Calculated properties

formula & space group & system & functional & remark & N(E) within ~0.4 eV of E$_{F}$ [states/eV per atom] \\
\hline
Ta$_{3}$Cr$_{8}$Ga & P3m1, No. 156 & Fe-for-Cr substitution (Fe$_{Cr}$) (site 2 of 4), site fraction 1/24 & HSE06 hybrid DFT & - & 0.461 \\
ScCu$_{5}$ & F$\bar{4}$3m, No. 216 & Ti-for-Sc substitution (Ti$_{Sc}$), site fraction 1/4 & r2SCAN meta-GGA & - & 0.511 \\
HfZr5N5 & P-1 & Sn substituting for Zr (site 3 of 3), 1 in 15 & r2SCAN+SOC & - & 0.367 \\
Ca3HfPd4 & P4/mmm & neutral Pd vacancy (8-fold site), 32-atom cell & HSE06 hybrid DFT & doubtful & 0.418 \\